DFT-PBEsol run on Al diffusion along the coincidence interface of Rh(111) with Al-terminated α-Al2O3(0001), matched at 3:1 surface cells, rotated by 30°, Al2O3 strained by -2.2% and -2.2% (remark: the same calculation in r2SCAN missed its lab check; an idealized interface; the cell's two interfaces act on each other across the thin layer) finished: energy of substitutional Al relative to the lowest-energy Al configuration there = 0.00 eV, energy of substitutional Al paired with an Rh-site vacancy, relative to the lowest-energy Al state there = 0.42 eV, energy of interstitial or interstitialcy Al above the most favourable Al configuration there = 0.57 eV